DFT results

compound; system; functional; remark; result
one Cl atom replacing one O atom in amorphous In-Zn oxide (In:Zn atomic ratio 1:2); average over sites, Fermi energy at the conduction band bottom, with respect to ½Cl₂ and ½O₂; DD-PBE0; "a learned potential made the glass; not checked against measurements"; defect formation energy, q = +1 1.50 eV
BBB adsorbed on Ir(211); -; r2SCAN+rVV10//rev-vdW-DF2; the same calculation in rev-vdW-DF2 missed its lab check; formation energy ΔE_f with respect to gaseous BH₃ and H₂ -4.96 eV
fluorine interstitial (F_i) in a-In-Ga-Zn-O with In:Ga:Zn = 1:3:6; site occupied as fluoride at defect charge -1, F sitting 2.11 and 2.35 Å from two Zn cations and 2.15 Å from one In, electron chemical potential at the CBM, ½F₂ reference state; r2SCAN; "a learned potential made the glass; not checked against measurements; one site in one model"; defect formation energy, q = -1 -3.72 eV
CH₃NC(CH₃)(O)NCH₃/Cu(111) adsorption system; -; RPBE//rev-vdW-DF2; the same calculation in rev-vdW-DF2 missed its lab check; formation energy referenced to gas-phase CH₄, NH₃, H₂O and H₂ 8.26 eV
cyclo[CH₂CH₂CH₂CHCHCH] on Ru/Si-terminated CsCl-type RuSi(110); -; optB88-vdW//rev-vdW-DF2; the same calculation in rev-vdW-DF2 missed its lab check; formation energy ΔE_f with respect to gaseous CH₄ and H₂ 4.86 eV
O vacancy near the interface of a SiO₂ layer on top of Si₃N₄; d = 1.4 Å from interface 2 into a-SiO₂, local coordination 2 × Si, E_F = E_V (a-Si₃N₄), μ ref. O₂ molecule; r2SCAN; "one site in one model; not checked against measurements"; "formation energy (q = +2) 6.42 eV; formation energy (q = +1) 6.38 eV"
Al(CH₃)Cl/RhAl(110) with mixed Al/Rh termination; -; RPBE//rev-vdW-DF2; the same calculation in rev-vdW-DF2 missed its lab check; ΔE_form (ref. Al(s), CH₄(g), HCl(g), H₂(g)) -1.48 eV
CH2CC adsorbed on Si-terminated MnP-type RhSi(011) (axes b < a < c); -; optB88-vdW//rev-vdW-DF2; the same calculation in rev-vdW-DF2 missed its lab check; formation energy ΔE_f with respect to gaseous CH₄ and H₂ 4.73 eV
adsorbed N atom on the Si-terminated HfSi(210) surface (b < c < a); -; r2SCAN+rVV10//rev-vdW-DF2; the same calculation in rev-vdW-DF2 missed its lab check; formation energy ΔE_f with respect to gaseous NH₃ and H₂ -0.43 eV
interstitial O in amorphous In-Ga-Zn oxide (In:Ga:Zn = 2:1:2); at a site where it rests at charge 0 as a peroxide ion, with O bonded to Zn at 1.99 Å, Zn at 2.05 Å, and O bonded to Ga at 2.10 Å, In at 2.24 Å, Zn at 2.25 Å, Fermi level at the conduction band minimum, against ½O2; HISS; "a learned potential made the glass; not checked against measurements, and a related check on crystals missed; a single hole may be bound too weakly; one site in one model"; defect formation energy, q = -1 0.47 eV
atomic O adsorbed on Ru(0001) precovered with 1.3 dmpd per nm²; 1.59 nm² cell, dmpd: 2,4-dimethylpentadienyl; RPBE//rev-vdW-DF2; the same calculation in rev-vdW-DF2 missed its lab check on clean surfaces; formation energy ΔE_f with respect to gaseous H₂O and H₂ -0.15 eV
CH₃CCHCCH₂/NiSi(111) with mixed Ni/Si termination; -; optB88-vdW//rev-vdW-DF2; the same calculation in rev-vdW-DF2 missed its lab check; formation energy ΔE_f with respect to gaseous CH₄ and H₂ 4.02 eV
Rh(CH₂CHCCH₂)/Rh(111) adsorption system; -; rev-vdW-DF2; this method missed its lab check; formation energy referenced to solid Rh and gas-phase CH₄ and H₂ 4.25 eV
Co(NO)/Co(0001) adsorption system; -; optB88-vdW//rev-vdW-DF2; "the same calculation in rev-vdW-DF2 missed its lab check; a ligand is bound by another atom than usual"; ΔE_form (ref. Co(s), NH₃(g), H₂O(g), H₂(g)) 2.53 eV
N on O's site in amorphous In-Zn oxide (In:Zn = 2:1); at an O site originally bonded to Zn at 2.07 Å, Zn at 2.10 Å, In at 2.17 Å, In at 2.32 Å, Fermi level at the conduction band minimum, against ½N2 and ½O2; HISS; "a learned potential made the glass; not checked against measurements, and a related check on crystals missed; a single hole may be bound too weakly; one site in one model"; defect formation energy, q = 0 4.87 eV
SiOC(CH3)(CHC(CH3)(O)) adsorbed on Si-terminated IrSi(011) (axes b < a < c); -; rev-vdW-DF2; this method missed its lab check; formation energy referenced to gas-phase CH₄, H₂O, SiH₄ and H₂ 2.56 eV